Computed values

Cu3NbS3Se (No. 160), cobalt replacing copper (Co_Cu), on 1 of 12 sublattice sites by GGA-PBEsol -> net spin moment of the cell 2 μB, largest spin moment on one atom 1.550 μB
Fe2TlSnO6 (No. 146), arsenic replacing tin (As_Sn), on 1 of 4 sublattice sites by HSE (remark: doubtful: the cells may differ in a second way, such as a distortion that only some of them made, so their differences needn't come from the stated change) -> net spin moment of the cell 1 μB
chalcopyrite copper gallium telluride, molybdenum replacing gallium (Mo_Ga), on 1 of 10 sublattice sites by r2SCAN+rVV10 -> net spin moment of the cell 1 μB, largest spin moment on one atom 0.823 μB
MnS2 (Pm), neutral S interstitial, 24-atom cell by rVV10 -> net spin moment of the cell 0.009 μB, largest spin moment on one atom 2.461 μB
Mg2GeO4 (magnesium orthogermanate) (No. 141), nickel replacing magnesium (Ni_Mg), on 1 of 8 sublattice sites by GGA-PBEsol -> net spin moment of the cell 1.999 μB, largest spin moment on one atom 1.517 μB, median energy of the optical transitions 10.06 eV
In7P3As4 (No. 160), neutral indium vacancy (V_In) (site 4 of 7), 42-atom host supercell by GGA-PBEsol (remark: doubtful: the moment doesn't fit the electron count, so bands are partly filled on this k-mesh) -> net spin moment of the cell 0.700 μB, largest spin moment on one atom 0.107 μB
CsNa2H3 (No. 71), calcium replacing sodium (Ca_Na), on 1 of 18 sublattice sites by mBEEF -> net spin moment of the cell 1 μB, largest spin moment on one atom 0.107 μB
normal spinel magnesium aluminate, copper replacing magnesium (Cu_Mg), on 1 of 8 sublattice sites by GGA-PBEsol -> net spin moment of the cell 1 μB, largest spin moment on one atom 0.624 μB
CdO (cadmium oxide) (No. 160), nitrogen replacing oxygen (N_O) (site 1 of 3), on 1 of 12 sublattice sites by GGA-PBEsol (remark: doubtful: the moment doesn't fit the electron count, so bands are partly filled on this k-mesh) -> net spin moment of the cell 0.883 μB, largest spin moment on one atom 0.405 μB
In6GaP7 (No. 1), neutral indium vacancy (V_In) (site 2 of 3), 28-atom host supercell by r²SCAN (remark: doubtful: the moment doesn't fit the electron count, so bands are partly filled on this k-mesh) -> net spin moment of the cell 2.5 μB, largest spin moment on one atom 0.458 μB
Zn2SiO4 (R-3), Au substituting for Zn (site 1 of 2), 1 in 12 by LDA -> net spin moment of the cell 1 μB, largest spin moment on one atom 0.413 μB
BeCd4S5 (No. 82), phosphorus replacing sulfur (P_S) (next to 4 Cd), on 1 of 15 sublattice sites by AM05 (remark: doubtful: the moment doesn't fit the electron count, so bands are partly filled on this k-mesh) -> net spin moment of the cell 0.899 μB, largest spin moment on one atom 0.164 μB